Simulation summary

- Cu2FeSnS4 in Fmm2: LDA longest Cu–X distance (X = first-shell neighbor) 2.249 Å
- Hf₃ZrO₈ in P-4m2, +1% equibiaxial strain in (110): PET-OMAD-S (machine-learned potential) V/N 11 Å³/atom